the elementary step acac* + HCOOH* -> Hacac* + HCOO* on the Mo(111) surface (Hacac: acetylacetone (enol), acac: acetylacetonate) was studied in optB88-vdW//rev-vdW-DF2 (remark: the same calculation in rev-vdW-DF2 missed its lab check), where its activation barrier with respect to the separately adsorbed reactants equals 0.75 eV.
the reaction cyclo[C(CC)CHCHCCHCH]* + O* → cyclo[C(CC)CCHCCHCH]* + OH* on Ru(10-11) was studied in rev-vdW-DF2 (remark: this method missed its lab check), where its activation barrier with respect to the separately adsorbed reactants equals 1.82 eV.